First-principles data

Compound	Space group	experiment	Functional	Result
monoclinic Cs2Hf4Zr2C3O6	P2_1/c, No. 14	-	r²SCAN	density 7.98 g/cm³; energy above competing phases 56 meV/atom; cohesive energy 6.91 eV/atom; states at Fermi level 0.16 per eV per atom
orthorhombic Sc2B3C	Cmcm, No. 63	-	r²SCAN	density 3.59 g/cm³; energy above competing phases 83 meV/atom; cohesive energy 6.45 eV/atom; states at Fermi level 0.20 per eV per atom
monoclinic lead sulfide	P2_1/c, No. 14	PbS (Fm-3m): cohesive energy 570 kJ/mol (heats of formation); PbS (galena, Fm-3m): density 7.6 g/cm³	r²SCAN+rVV10	density 7.46 g/cm³; energy above competing phases 39 meV/atom; cohesive energy 3.72 eV/atom
orthorhombic barium iridium antimonide (BaIrSb2)	Cmcm, No. 63	-	r²SCAN+rVV10	density 8.80 g/cm³; energy above competing phases -2 meV/atom; cohesive energy 4.64 eV/atom; states at Fermi level 0.37 per eV per atom
spinel manganese chromite	-	density 4.97 g/cm³ (spinel)	r²SCAN+U	density 4.91 g/cm³; energy above competing phases -46 meV/atom
trigonal magnesium zinc telluride (Mg3ZnTe4)	P3m1, No. 156	-	r²SCAN+rVV10	density 4.97 g/cm³; energy above competing phases 88 meV/atom; cohesive energy 2.95 eV/atom
monoclinic CsTa2WTeSe3S2	Cm, No. 8	-	r²SCAN	density 6.51 g/cm³; energy above competing phases 9 meV/atom; cohesive energy 5.04 eV/atom; states at Fermi level 0.36 per eV per atom
monoclinic cobalt metavanadate	-	-	r²SCAN+U	density 4.24 g/cm³; energy above competing phases -4 meV/atom
orthorhombic iron platinum boride (FePtB)	Cmcm, No. 63	-	r²SCAN	density 13.32 g/cm³; energy above competing phases 86 meV/atom; cohesive energy 5.72 eV/atom; states at Fermi level 0.46 per eV per atom
tetragonal Zr-Co-Ga compound ZrCo7Ga16	I4/mmm, No. 139	-	r²SCAN	density 7.08 g/cm³; energy above competing phases 106 meV/atom; cohesive energy 3.67 eV/atom; states at Fermi level 0.40 per eV per atom
tetragonal NiSnGe2As4	I-42m, No. 121	-	HSE06+D3	density 5.83 g/cm³; energy above competing phases 151 meV/atom
AgMn12Se12At	R3	-	HSE	density 4.62 g/cm³; energy above competing phases 31 meV/atom
triclinic Y7H2O7F5	P-1, No. 2	-	r²SCAN	density 5.05 g/cm³; energy above competing phases 7 meV/atom; cohesive energy 6.45 eV/atom
monoclinic Ca3MgTe4O16	P2, No. 3	-	r²SCAN	density 4.76 g/cm³; energy above competing phases 26 meV/atom; cohesive energy 4.49 eV/atom
orthorhombic cobalt platinum phosphide (CoPtP)	Pnma, No. 62	-	r²SCAN	density 12.37 g/cm³; cohesive energy 4.99 eV/atom; states at Fermi level 0.24 per eV per atom
orthorhombic SRO	Pnma, No. 62	density 6.484 g/cm³ (orthorhombic)	GGA-PBEsol	density 6.66 g/cm³; energy above competing phases -23 meV/atom
tetragonal Ni23CuSn4Ge2TeSe3	P4mm, No. 99	-	r²SCAN	density 8.94 g/cm³; energy above competing phases 33 meV/atom; cohesive energy 4.34 eV/atom; states at Fermi level 0.41 per eV per atom
orthorhombic praseodymium tin sulfide (Pr2SnS5)	Pbam, No. 55	density 5.382 g/cm³ (orthorhombic, from X-ray cell)	r²SCAN	density 5.19 g/cm³; energy above competing phases -19 meV/atom
Mg2ZnO3	I4/mmm	-	r²SCAN	density 4.76 g/cm³; energy above competing phases 32 meV/atom; cohesive energy 4.73 eV/atom
tetragonal strontium mercury telluride (Sr2HgTe2)	P4/nmm, No. 129	-	r²SCAN+rVV10	density 6.00 g/cm³; cohesive energy 3.46 eV/atom
La3Hf4N8	R-3m	-	r²SCAN	density 9.30 g/cm³; energy above competing phases 99 meV/atom; cohesive energy 6.75 eV/atom; states at Fermi level 0.13 per eV per atom
trigonal potassium chromium telluride (KCr6Te8)	P-3, No. 147	-	r²SCAN	density 5.70 g/cm³; energy above competing phases 36 meV/atom; cohesive energy 3.16 eV/atom; states at Fermi level 0.37 per eV per atom
orthorhombic Ac-Ni-Zn compound AcNiZn	Pnma, No. 62	-	r²SCAN	density 8.94 g/cm³; energy above competing phases 51 meV/atom; cohesive energy 3.48 eV/atom; states at Fermi level 0.57 per eV per atom
Cs2Ti9Pb5Bi6	R3m	-	r²SCAN+rVV10	density 8.35 g/cm³; energy above competing phases 15 meV/atom; cohesive energy 3.77 eV/atom; states at Fermi level 0.54 per eV per atom
orthorhombic lead scandium selenide (PbSc2Se4)	Pnma, No. 62	PbSc2Se4 (orthorhombic): density 5.9808 g/cm³ (calculated from X-ray cell)	r²SCAN+rVV10	density 5.97 g/cm³; energy above competing phases 5 meV/atom; cohesive energy 4.79 eV/atom
tetragonal Ba2MgO2Cl2	I4/mmm, No. 139	-	r²SCAN	density 4.67 g/cm³; cohesive energy 4.90 eV/atom
CsAlW2O8	Cmcm	-	r²SCAN	density 6.12 g/cm³; energy above competing phases 54 meV/atom; cohesive energy 6.11 eV/atom
Zn2TeS	Cm	-	r²SCAN	density 5.08 g/cm³; energy above competing phases 50 meV/atom; cohesive energy 2.77 eV/atom
orthorhombic molybdenum osmium boride (MoOsB4)	Pmmn, No. 59	-	r²SCAN	density 9.94 g/cm³; energy above competing phases 9 meV/atom; cohesive energy 6.79 eV/atom; states at Fermi level 0.18 per eV per atom
monoclinic Ba2CBi	Cc, No. 9	-	r²SCAN	density 5.85 g/cm³; energy above competing phases 50 meV/atom; cohesive energy 4.25 eV/atom
trigonal AgScIn7Al7O24	P3m1, No. 156	-	r²SCANh	density 5.80 g/cm³
Nb6AuTe	Cmcm	-	r²SCAN	density 9.25 g/cm³; cohesive energy 5.65 eV/atom; states at Fermi level 0.834 per eV per atom